Relaxed structures from a DFT study of the reaction Zn(C2H5)2(g) → ZnC2H5* + C2H5* (dissociative adsorption; ZnC2H5 goes to the Sb atom and C2H5 to the In atom) at two bonded surface atoms (bare In and bare Sb) on clean InSb(110)

They can include metastable forms and reference structures, such as a clean host or a free molecule. Learned potentials proposed many of the starting structures, and made any amorphous part.

A slab (C4H22In30Sb30Zn), relaxed in r2SCAN+rVV10 with the first 24 atoms held:
87
Lattice="13.8336 0 0 0 13.0424 0 0 0 30" pbc="T T F"
H 0 1.01 6
H 4.611 1.01 6
H 9.222 1.01 6
H 2.306 3.898 6.024
H 6.917 3.898 6.024
H 11.528 3.898 6.024
H 0 7.532 6
H 4.611 7.532 6
H 9.222 7.532 6
H 2.306 10.419 6.024
H 6.917 10.419 6.024
H 11.528 10.419 6.024
In 0 0 7.429
In 4.611 0 7.429
In 9.222 0 7.429
Sb 2.306 4.891 7.429
Sb 6.917 4.891 7.429
Sb 11.528 4.891 7.429
In 0 6.521 7.429
In 4.611 6.521 7.429
In 9.222 6.521 7.429
Sb 2.306 11.412 7.429
Sb 6.917 11.412 7.429
Sb 11.528 11.412 7.429
In 2.306 3.166 9.686
In 6.918 3.165 9.687
In 11.528 3.165 9.687
In 2.306 9.685 9.687
In 6.917 9.687 9.687
In 11.528 9.687 9.688
Sb 0.001 1.533 9.754
Sb 4.611 1.534 9.754
Sb 9.223 1.53 9.761
Sb 0 8.054 9.759
Sb 4.612 8.054 9.759
Sb 9.222 8.056 9.755
Sb 2.306 4.769 12.031
Sb 6.919 4.766 12.032
Sb 11.527 4.767 12.031
In -0.001 6.41 12.033
In 4.614 6.409 12.034
In 9.223 6.411 12.028
Sb 2.306 11.266 12.042
Sb 6.916 11.273 12.04
Sb 11.529 11.273 12.041
In 0.002 12.909 12.009
In 4.609 12.909 12.007
In 9.222 12.914 12.028
Sb 4.614 1.541 14.274
Sb 9.223 1.544 14.31
Sb 13.83 1.541 14.275
Sb 0.006 8.072 14.326
Sb 4.606 8.071 14.328
Sb 9.222 8.085 14.309
In 2.306 3.175 14.393
In 6.915 3.187 14.409
In 11.53 3.189 14.408
In 6.911 9.726 14.446
In 11.534 9.726 14.446
In 2.307 9.733 14.461
In 4.642 5.912 16.105
In 9.221 5.927 16.078
In 13.801 5.913 16.104
In 9.225 12.45 16.115
In 4.623 12.519 16.163
In 13.828 12.519 16.163
Sb 6.937 4.526 16.923
Sb 11.506 4.528 16.922
Sb 2.304 4.553 16.894
Sb 2.309 11.113 16.938
Sb 6.917 11.085 16.942
Sb 11.534 11.086 16.94
H 4.735 1.853 17.547
H 13.672 1.861 17.557
Zn 2.29 1.697 18.26
C 0.353 1.573 18.484
C 4.226 1.564 18.479
H 0.082 0.529 18.703
H 4.494 0.517 18.692
H 0.071 3.516 19.433
H 4.526 3.501 19.437
C 4.757 2.447 19.617
C 13.674 2.464 19.624
H 5.843 2.372 19.726
H 12.589 2.391 19.75
H 0.3 2.198 20.578
H 4.31 2.175 20.576

A slab (C4H22In30Sb30Zn), relaxed in r2SCAN+rVV10 with the first 24 atoms held:
87
Lattice="13.8336 0 0 0 13.0424 0 0 0 30" pbc="T T F"
H 0 1.01 6
H 4.611 1.01 6
H 9.222 1.01 6
H 2.306 3.898 6.024
H 6.917 3.898 6.024
H 11.528 3.898 6.024
H 0 7.532 6
H 4.611 7.532 6
H 9.222 7.532 6
H 2.306 10.419 6.024
H 6.917 10.419 6.024
H 11.528 10.419 6.024
In 0 0 7.429
In 4.611 0 7.429
In 9.222 0 7.429
Sb 2.306 4.891 7.429
Sb 6.917 4.891 7.429
Sb 11.528 4.891 7.429
In 0 6.521 7.429
In 4.611 6.521 7.429
In 9.222 6.521 7.429
Sb 2.306 11.412 7.429
Sb 6.917 11.412 7.429
Sb 11.528 11.412 7.429
In 2.305 3.163 9.686
In 6.917 3.166 9.687
In 11.525 3.164 9.685
In 2.305 9.688 9.685
In 6.915 9.688 9.688
In 11.524 9.687 9.687
Sb 4.612 1.533 9.759
Sb 9.221 1.533 9.757
Sb 13.831 1.533 9.758
Sb 4.609 8.055 9.753
Sb 9.219 8.052 9.762
Sb 13.832 8.056 9.752
Sb 2.302 4.742 12.041
Sb 6.914 4.747 12.043
Sb 11.523 4.75 12.038
In 4.607 6.382 12.003
In 9.218 6.393 12.029
In 13.831 6.384 12.001
Sb 2.306 11.295 12.026
Sb 6.917 11.29 12.033
Sb 11.524 11.286 12.034
In 4.614 12.936 12.038
In 9.222 12.934 12.033
In 13.828 12.931 12.033
Sb 4.6 1.548 14.338
Sb 9.218 1.561 14.319
Sb 13.829 1.552 14.324
Sb 4.613 8.058 14.266
Sb 9.219 8.065 14.311
Sb 13.83 8.067 14.261
In 11.527 3.21 14.447
In 2.307 9.695 14.382
In 6.91 9.708 14.407
In 11.526 9.708 14.412
In 2.298 3.211 14.462
In 6.908 3.203 14.451
In 9.233 5.934 16.123
In 0.01 6.007 16.146
In 4.622 12.418 16.105
In 9.21 12.439 16.085
In 13.789 12.433 16.098
In 4.629 5.999 16.162
Sb 2.312 4.596 16.937
Sb 6.922 4.567 16.945
Sb 11.549 4.575 16.939
Sb 6.921 11.039 16.924
Sb 11.5 11.044 16.926
Sb 2.281 11.055 16.888
H 4.544 8.274 17.521
H 13.461 8.051 17.647
Zn 2.132 8.178 18.307
C 4.071 8.007 18.48
C 0.2 8.132 18.587
H 4.311 6.953 18.693
H 13.766 9.137 18.939
H 0.002 6.065 19.306
H 4.476 9.943 19.397
C 13.559 7.083 19.599
H 5.766 8.773 19.645
C 4.679 8.885 19.581
H 12.472 7.095 19.725
H 0.17 7.255 20.582
H 4.265 8.638 20.561

A slab (C4H22In30Sb30Zn), relaxed in r2SCAN+rVV10 with the first 24 atoms held:
87
Lattice="13.8336 0 0 0 13.0424 0 0 0 30" pbc="T T F"
H 0 1.01 6
H 4.611 1.01 6
H 9.222 1.01 6
H 2.306 3.898 6.024
H 6.917 3.898 6.024
H 11.528 3.898 6.024
H 0 7.532 6
H 4.611 7.532 6
H 9.222 7.532 6
H 2.306 10.419 6.024
H 6.917 10.419 6.024
H 11.528 10.419 6.024
In 0 0 7.429
In 4.611 0 7.429
In 9.222 0 7.429
Sb 2.306 4.891 7.429
Sb 6.917 4.891 7.429
Sb 11.528 4.891 7.429
In 0 6.521 7.429
In 4.611 6.521 7.429
In 9.222 6.521 7.429
Sb 2.306 11.412 7.429
Sb 6.917 11.412 7.429
Sb 11.528 11.412 7.429
In 2.307 3.163 9.683
In 6.917 3.162 9.682
In 11.528 3.165 9.686
In 2.301 9.686 9.687
In 6.92 9.686 9.688
In 11.529 9.688 9.687
Sb 0 1.532 9.76
Sb 4.612 1.531 9.753
Sb 9.224 1.532 9.761
Sb 4.611 8.059 9.755
Sb 9.225 8.054 9.758
Sb 13.831 8.053 9.759
Sb 2.306 4.762 12.029
Sb 6.917 4.766 12.023
Sb 11.528 4.758 12.038
In 0 6.402 12.028
In 4.61 6.407 12.023
In 9.224 6.403 12.028
Sb 2.3 11.275 12.038
Sb 6.921 11.276 12.038
Sb 11.529 11.276 12.039
In -0.001 12.921 12.03
In 4.609 12.907 12.007
In 9.224 12.919 12.03
Sb 0.003 1.543 14.319
Sb 4.609 1.528 14.272
Sb 9.218 1.541 14.319
Sb 0.012 8.071 14.314
Sb 4.61 8.099 14.297
Sb 9.212 8.07 14.315
In 2.318 3.179 14.401
In 6.902 3.176 14.387
In 11.526 3.182 14.418
In 6.918 9.743 14.449
In 11.529 9.705 14.427
In 2.305 9.746 14.452
In 9.241 5.925 16.106
In 13.816 5.923 16.101
In 4.607 5.956 16.078
In 0.006 12.439 16.117
In 9.216 12.437 16.117
In 4.613 12.572 16.238
Sb 11.528 4.525 16.934
Sb 2.314 4.554 16.895
Sb 6.905 4.552 16.878
Sb 6.908 11.079 16.947
Sb 11.529 11.063 16.926
Sb 2.315 11.083 16.95
H 5.552 1.331 17.744
H 3.747 1.377 17.736
C 4.649 1.462 18.359
Zn 4.689 3.358 18.911
H 4.49 5.847 19.311
H 4.588 12.5 19.296
C 4.619 0.519 19.566
C 4.699 4.995 19.968
H 6.856 5.314 20.073
H 3.744 0.709 20.19
H 5.501 0.658 20.194
H 3.847 4.938 20.656
C 5.996 5.232 20.743
H 5.956 6.155 21.33
H 6.209 4.417 21.438
